Computed values

- single Mg adatom on clean TiN(100): RPBE (remark: the same calculation in r2SCAN+rVV10 missed its lab check on barriers; the program warned about an electronic state) minimum activation energy for surface diffusion by hopping 0.144 eV
- amorphous In-Ga oxide (In:Ga = 1:2), 12 non-hydroxyl O atoms (those within 4 Å of the defect) at interstitial H (charge +1; as a hydroxyl; nearest metals Ga at 2.5 Å, In at 2.6 Å, Ga at 2.7 Å, Ga at 2.8 Å and In at 3.2 Å): r²SCAN (remark: not checked against measurements; a learned potential made the glass; without the cell's charged background, about 0.2 eV higher per unit of positive charge) mean O 1s ΔBE (initial state, same atoms, defective minus defect-free) 0.15 eV
- lattice diffusion of Ti in fcc Ir: RPBE (remark: the same calculation in r2SCAN missed its lab check) energy barrier for migration of the pair formed by Ti on an Ir site and an Ir vacancy 2.66 eV
- polar orthorhombic HfO2 in Pca21, Si replacing Hf complexed with Sc replacing Hf (Si_{Hf}–Sc_{Hf}), charge -2, spin 1/2, about C1 symmetry, nucleus: O with 1 Si at 1.68 Å and 2 Hf at 2.17 to 2.22 Å, 1.68 Å from the atom with the most spin: r2SCAN on HSE06 geometries (remark: the electron may be partly the host's own) Voronoi spin population of the atom 0.065 electrons
- silicon vacancy close to the Si(001)/HfSiO4 interface, 1.8 Å into the Si from interface 1, the upper (001) face of Si against HfSiO4, at a site bonded to 4 Si: HISS (remark: one site in one model; a nearby site is lower; a lower state of another sort isn't counted; the defect moves or rebonds away from this site; includes a wider rearrangement of the stack; its rebonding leaves an atom further out short of a bond; not converged with the cell's size; the same calculation in HSE06 missed its lab check) effective Hubbard correlation energy U of the defect at charge 0 0.17 eV, effective Hubbard correlation energy U of the defect at charge -1 0.14 eV
- chlorine substituting for oxygen in amorphous indium zinc oxide with In:Zn = 1:3, at an O site originally bonded to Zn at 1.98 Å, Zn at 2.03 Å, Zn at 2.04 Å, In at 2.06 Å: r²SCAN (remark: a learned potential made the glass; not checked against measurements; one site in one model) Fermi level, counted upwards from the conduction band minimum, at which the ion takes two electrons and parts into a neutral O vacancy and a distant ion (charge +1) 0.71 eV
- cubic Y2O3 in Ia-3, Zr replacing Y complexed with Al replacing Y (Zr_{Y}–Al_{Y}), charge +1, C1 symmetry, local vibrational mode: the highest of 2 found about its light atoms, mainly a stretch of O-Al: HSE06 at r2SCAN's lattice (remark: its lab check passed, but had no case like this; the structure may be metastable in r2SCAN) harmonic frequency 674 cm^-1
- gaseous RhMe, name: methylrhodium: binary-encounter-Bethe (BEB) theory on G0W0 levels//ωB97X-D3(BJ) (remark: not checked against measurements; a ground state's spin is unsure) electron-impact ionisation rate coefficient for Maxwellian electrons at kT = 2 eV 8.3e-16 m³/s, electron-impact ionisation rate coefficient for Maxwellian electrons at kT = 3 eV 4.9e-15 m³/s, electron-impact ionisation rate coefficient for Maxwellian electrons at kT = 5 eV 2.4e-14 m³/s, electron-impact ionisation rate coefficient for Maxwellian electrons at kT = 10 eV 9.8e-14 m³/s
- HfZrO4 in Pc, Ta replacing Hf complexed with N replacing O (Ta_{Hf}–N_{O}), polar orthorhombic phase, Hf and Zr in alternate (001) planes, charge 0, on the O site with 2 Hf at 2.13 to 2.25 Å and 2 Zr at 2.13 to 2.26 Å, atom: Ta with 1 N at 1.97 Å and 6 O at 1.98 to 2.22 Å, part of the defect: PBEsol ΔSCF on r2SCAN geometries (remark: such values missed their lab check, which had only other elements; the frozen core may make Ta's shifts 10 to 20% too large) Ta 4f core-level shift with respect to Ta_Hf in the +1 charge state -0.75 eV
- amorphous In-Ga-Zn oxide (In:Ga:Zn = 1:2:1), Zn atom (bonded to 4 O; 3.82 Å from the defect) at interstitial H (charge +1; as a hydroxyl; nearest metals Ga at 2.5 Å, In at 2.7 Å, In at 3.0 Å, Zn at 3.0 Å and Ga at 3.1 Å): LAK on r2SCAN geometries (remark: such values missed their lab check; a learned potential made the glass) QCC C_Q for Zn-67 -22.7 MHz
- a-InGaZnO (In:Ga:Zn = 5:1:6), O atom (bonded to 2 In and 2 Zn; 3.27 Å from the defect) at interstitial H (charge -1; as a hydroxyl; nearest metals Zn at 2.6 Å, In at 2.7 Å, Ga at 2.8 Å, Zn at 2.8 Å and In at 2.8 Å): LAK on r2SCAN geometries (remark: such values missed their lab check; a learned potential made the glass; it may ionize in a larger cell; metals trap two of the electrons, and in HSE06 such forms are almost never as stable as charge +1) ¹⁷O NMR quadrupolar coupling parameter C_Q 2.49 MHz
- SiH3N(CH3)2* → SiH2N(CH3)2* + H* on Cl-precovered, Si-terminated CoSi2(111) (9.0 Cl/nm²), 1.12 nm² cell: harmonic transition-state theory on optB88-vdW//rev-vdW-DF2 (remark: the same calculation in rev-vdW-DF2 missed its lab check on clean surfaces' barriers; the surface itself rearranges; the layer rearranges into a higher form than its reference, and a lower one may exist; may include a further rebuilding of the surface; may be too fast, as any rise to the separated fragments isn't counted) lg(k_fwd/s⁻¹) at 200 °C 0.5, lg(k_fwd/s⁻¹) at 300 °C 2.4, lg(k_fwd/s⁻¹) at 400 °C 3.7, log10 of the reactive uptake coefficient at 300 °C, excluding site blocking by the layer -9.2
- amorphous Ga-Zn oxide (Ga:Zn = 1:2), Ga atom (bonded to 5 O at 1.91 to 1.99 Å), defect-free, quenched sample 6: LAK on r2SCAN geometries (remark: such values missed their lab check; a learned potential made the glass) ⁷¹Ga quadrupole coupling C_Q (eQV_zz/h) 10.7 MHz
- gas-phase dissociative electron attachment e⁻ + Cr(CO)4(NCMe) → Cr(CO)3(NCMe)⁻ + CO, NCMe: acetonitrile: B2GP-PLYP-D3(BJ)//ωB97X-D3(BJ) (remark: not checked against measurements; the double hybrid and the other functionals disagree; spin-contaminated) thermochemical threshold at 0 K 0.46 eV
- Rh(EtCp)(cod) adsorbed on Rh(211) precovered with 1.1 (EtCp) per nm², 1.78 nm² cell, cod: 1,5-cyclooctadiene: RPBE//rev-vdW-DF2 (remark: the same calculation in rev-vdW-DF2 missed its lab check on clean surfaces; an adsorbate's ring lies on the surface, and has nearly left its metal) E_ad (negative = bound) 0.48 eV
- the reaction Al(N(CH3)2)2(MeCp)* → Al(N(CH3)2)2* + (MeCp)* on Al-terminated D023-ZrAl3(110): harmonic transition-state theory on RPBE//rev-vdW-DF2 lg(k_fwd/s⁻¹) at 200 °C 9.0, lg(k_fwd/s⁻¹) at 300 °C 9.6, lg(k_fwd/s⁻¹) at 400 °C 10.1, log10 of the reverse reaction rate per site in s⁻¹ at unit coverages and 300 °C 1.8, log10 of the reaction probability per gas-surface collision at 300 °C -3.6
- a-InGaO (In:Ga = 3:1), In atom (bonded to 5 O and 1 H; to 6 O without the defect; 2.21 Å from the defect) at an O vacancy holding one H (charge +1; as H on metal; the missing O was bonded to 4 In; nearest metals In at 2.2 Å, In at 2.4 Å, In at 2.6 Å, In at 2.7 Å and Ga at 2.9 Å): r²SCAN (remark: not checked against measurements; a learned potential made the glass; without the cell's charged background, about 0.2 eV higher per unit of positive charge; with the core hole its sign may differ) In 1s BE shift (initial state only) vs. mean In BE of the defect-free film 0.29 eV, initial-state chemical shift of the In 1s XPS binding energy from the same atom's defect-free value 0.32 eV
- (100) germanium with a 2×1 dimer reconstruction and every dimer atom singly F-terminated, etch step (*Ge)2(*GeF)GeF + Br2(g) → (*Ge)2GeBrF + *GeBrF (Br2 breaking the Ge-Ge dimer bond), 1.28 nm² cell: r2SCAN+rVV10 (remark: a state is metallic, and so sensitive to the k-mesh; its electronic state is in doubt; so low a frequency is only rough) lower limit of the transition-state imaginary vibrational frequency 144 cm^-1
- single Au atom adsorbed on the Ru(0001) surface at a biaxial tensile strain of 1.5%: transition-state theory on RPBE with r2SCAN+rVV10's prefactor (remark: not checked against measurements) site-to-site jump frequency per path along the easiest direction at 25 °C 2.8e+10 s⁻¹
- diamond(111), with one H on each top C atom, after adsorbing 2.3 HF per nm², removal of one surface atom as CF2(g), 0.88 nm² cell: r2SCAN+rVV10 (remark: not checked against measurements; a rebuilt layer, which a real surface needn't reach; an upper bound) lowest-energy removal cost among the sites examined, any ligands taken off the surface 5.98 eV
- cleavage of the Si–O bond in Si(CH3)(OH)2-OSi(OH)3, a molecular model of low-k organosilicate glass, by the H2F3⁻ ion in water, 3 further explicit waters, etchant at 1 mol/L, associative path: ωB97M-V/SMD//B3LYP-D4 (remark: this method missed its lab check) product complex (PC) electronic energy relative to infinitely separated reactants -82.2 kJ/mol
- a-InGaO (In:Ga = 2:1), O atom (bonded to 4 In; 2.58 Å from the defect) at an O vacancy holding one H (charge +1; as H on metal; the missing O was bonded to 3 In and 1 Ga; nearest metals In at 2.2 Å, In at 2.2 Å, In at 2.2 Å, Ga at 2.3 Å and Ga at 4.0 Å): HSE06 on r2SCAN geometries (remark: such values missed their lab check; a learned potential made the glass) ¹⁷O NMR quadrupolar coupling parameter C_Q 1.06 MHz
- a-InGaZnO4 model prepared by cooling at 3 K/ps, In atom (bonded to 5 O; 2.86 Å from the defect) at an O vacancy holding one H (charge -1; as H on metal; the missing O was bonded to 2 In and 2 Zn; nearest metals In at 1.7 Å, Zn at 1.9 Å, In at 2.1 Å, Zn at 2.4 Å and Ga at 3.4 Å): LAK on r2SCAN geometries (remark: such values missed their lab check, which had only other elements; a learned potential made the glass; it may ionize in a larger cell; metals trap two of the electrons, and in HSE06 such forms are almost never as stable as charge +1) ¹¹⁵In quadrupole coupling C_Q (eQV_zz/h) -297 MHz
- Si/Ti-terminated C54-TiSi2(131) with one Ti atom at 0.6 Å depth replaced by Zn, axes a < b < c: RPBE on rescaled rev-vdW-DF2 geometries (remark: the same calculation in rev-vdW-DF2 missed its lab check on pure metals) E_sub (Zn replacing Ti, solid Zn and Ti as references) 2.23 eV, segregation energy relative to the equivalent site 4.6 Å below the surface (negative if this site is favored) -0.78 eV